{"formula": "CuLa₃Si₂", "sg": "Pnma, #62", "xc": "r2SCAN+rVV10", "G-modulus [GPa]": 34, "Young's modulus E [GPa]": 84}
{"formula": "SnTaNbO6", "sg": "Cc", "case": "(31-1) surface", "xc": "r²SCAN", "γ_surf [J/m²]": 0.82}
{"formula": "Cd₂Mg₂Te₃Se", "sg": "C2, #5", "xc": "r2SCAN+rVV10", "volumetric mass density [g/cc]": 4.75, "E_hull (compound itself excluded from the hull) [meV atom⁻¹]": 42, "cohesive energy Ec [eV per atom]": 2.91}
{"formula": "AlNa₃P₂", "sg": "Ibam, #72", "xc": "HSE06", "total magnetic moment per atom [μ_B/atom]": 0.00}